Simulation summary

Crystal, Space group, Theory, Mean atomic volume [Å³ per atom]
vanadium(IV) sulfate (V(SO4)2), C2/m, r2SCAN+U+rVV10, 12.4